First-principles data

DFT (r2SCAN) gives barium aluminum antimonide (Ba$_{3}$AlSb$_{3}$) (#64) a magnetic moment per atom of 0.00 μB per atom.
hybrid DFT (HSE06) predicts that Zn3Cr3O8 (R-3m) has a theoretical bandgap energy of 0.28 eV.